Calculations on Cr3GaN in P-4m2, #115 with DFT-r2SCAN yield a Curie Weiss temperature of -1810 K.

With r2SCAN+rVV10, we obtain for 2H-NbS2 in P63/mmc an interband ε2 (3 eV) of 2.4 and an interband ε2 (5 eV) of 9.1.

Calculations on Y2Fe4RhB4 in Fmmm, #69 with DFT-r2SCAN yield a nearest neighbours (Fe–B) of 1.95 Å, a nearest neighbours (Rh–B) of 2.17 Å and a nearest neighbours (Y–B) of 2.79 Å.

Calculations on La3Ge2Si4 in C2/m with DFT-r2SCAN yield a states at the Fermi level of 0.55 per eV per atom.